Simulation summary

According to r²SCAN, orthorhombic FeAsP [Pmn2₁] (remark: without LO-TO splitting) has a highest Γ-point phonon frequency of 452 cm⁻¹.
According to HSE06 + spin-orbit coupling, holes in MoO3 [R3c] has a maximum power factor per unit relaxation time (PF/τ) at 300 K of 36 ×10¹⁰ W/(m K² s), a maximum power factor per unit relaxation time (PF/τ) at 600 K of 66 ×10¹⁰ W/(m K² s) and a maximum power factor per unit relaxation time (PF/τ) at 900 K of 80 ×10¹⁰ W/(m K² s).
At the r2SCAN + spin-orbit coupling level, holes in Zn3Se2S [Cc] shows a thermopower S with 1e+18 carriers/cm³ at 600 K of 625 μV/K, a thermopower S with 1e+19 carriers/cm³ at 600 K of 428 μV/K, a thermopower S with 1e+20 carriers/cm³ at 600 K of 241 μV/K and a thermopower S with 1e+21 carriers/cm³ at 600 K of 103 μV/K.
According to HSE06 + spin-orbit coupling, electron carriers in orthorhombic CdZnS₂ [Pmc2₁] has a thermopower S with 1e+18 carriers/cm³ at 600 K of -371 μV/K, a thermopower S with 1e+19 carriers/cm³ at 600 K of -184 μV/K and a thermopower S with 1e+20 carriers/cm³ at 600 K of -57 μV/K.
According to HSE06 + spin-orbit coupling, electron carriers in tetragonal Al₂SiS [I4̄2d] has a largest ratio of power factor to scattering time at 300 K with a thermopower of at least 100 μV/K in magnitude of 4.8 ×10¹⁰ W/(m K² s) and a largest ratio of power factor to scattering time at 600 K with a thermopower of at least 100 μV/K in magnitude of 18 ×10¹⁰ W/(m K² s).
According to HSE06 + spin-orbit coupling, electron carriers in rhombohedral CaHfO₃ [R3̄c] has a maximum power factor per unit relaxation time (PF/τ) at 300 K of 5.4 ×10¹⁰ W/(m K² s), a maximum power factor per unit relaxation time (PF/τ) at 600 K of 21 ×10¹⁰ W/(m K² s) and a maximum power factor per unit relaxation time (PF/τ) at 900 K of 44 ×10¹⁰ W/(m K² s).
At the HSE06 + spin-orbit coupling level, Sr3Bi2 [R-3] shows an intrinsic Seebeck coefficient at 300 K with DOS scattering of 14 μV/K, an intrinsic Seebeck coefficient at 600 K with DOS scattering of 19 μV/K and an intrinsic Seebeck coefficient at 900 K with DOS scattering of 52 μV/K.
At the r²SCAN level, LaSc(BO3)2 [R-3] shows a high-frequency dielectric constant of 3.46, an ε_ionic of 13.6, an index of refraction (n) of 1.86, an optical anisotropy Δn of 0.090, a below-gap reflectance of 0.090 and an electronic contribution to the polarizability of 12.7 Å³ per formula unit.
According to HSE06 + spin-orbit coupling, holes in CdInSbS [R3m] has a maximum power factor per unit relaxation time (PF/τ) at 300 K of 4.2 ×10¹⁰ W/(m K² s), a maximum power factor per unit relaxation time (PF/τ) at 600 K of 9.2 ×10¹⁰ W/(m K² s) and a maximum power factor per unit relaxation time (PF/τ) at 900 K of 14 ×10¹⁰ W/(m K² s).
At the r2SCAN+U level, monoclinic CuZnCoF₆ [C2/c] shows a Cu phonon band center of 203 cm⁻¹, a Zn phonon band center of 186 cm⁻¹, a Co phonon band center of 220 cm⁻¹ and a F phonon band center of 294 cm⁻¹.
According to r²SCAN, Ni2GaS3 [Cc] has a Ni–S nearest-neighbor distance of 2.22 Å and a Ga–S nearest-neighbor distance of 2.27 Å.
According to HSE06 + spin-orbit coupling, valence-band holes in rhombohedral SrLaAsTe [R3m] has a thermopower S with 1e+18 carriers/cm³ at 900 K of 586 μV/K, a thermopower S with 1e+19 carriers/cm³ at 900 K of 400 μV/K, a thermopower S with 1e+20 carriers/cm³ at 900 K of 218 μV/K and a thermopower S with 1e+21 carriers/cm³ at 900 K of 96 μV/K.